Calculated properties

formula & case & theory & remark & result \\
\hline
Cu₂O(100) with a bridging OH density of 5.6 nm⁻², as a model of the native oxide on Cu & reaction O-H* + HfCl4 → O-HfCl3* + HCl at a full inhibitor layer of aniline (bound by aniline + OH* → C6H6N* + H2O; 4.2 per nm²), less one molecule per cell,, 1.43 nm² cell & r2SCAN+rVV10 & not checked against measurements & E_TS relative to the separated reactants -0.54 eV; activation barrier from the adsorbed state 0.84 eV; TS energy on the inhibited surface relative to that on the uninhibited surface, each at its best site 0.38 eV; energy change of reaction from isolated reactants to adsorbed products -0.75 eV; energy of the separated products relative to the separated reactants -0.58 eV \\
substrate-free HfO₂ film 12 cation layers thick, cut parallel to the (100) plane of the tetragonal P42/nmc crystal & indexed on a 3.6 × 3.6 × 5.2 Å cell, bare & one-shot HSE06 on r2SCAN+rVV10 orbitals and geometries & not checked against measurements; it may have no barrier to the lower form; only metastable & surface energy per unit area (mean of both faces) 1.43 J m-2; energy above the bulk monoclinic (P21/c) polymorph 428.8 meV per cation \\
gaseous tris(N,N'-diisopropylformamidinato)yttrium (Y(iPr-fmd)3) & C atom (bonded to H, N and 2 C; one of 6 alike), isolated molecule & r2SCAN on r2SCAN+rVV10 geometries & - & Bader charge on C in the ground state 0.45 e; atoms-in-molecules (AIM) charge on C with the core vacancy present and its charge counted -0.70 e \\
the gas-phase dissociative electron attachment e⁻ + Mo(CO)4(CNMe) → Mo(CO)3(CNMe)⁻ + CO & CNMe: methyl isocyanide & PBE0-D3(BJ)//ωB97X-D3(BJ) & not checked against measurements & thermochemical reaction threshold ΔE(0 K) 0.43 eV \\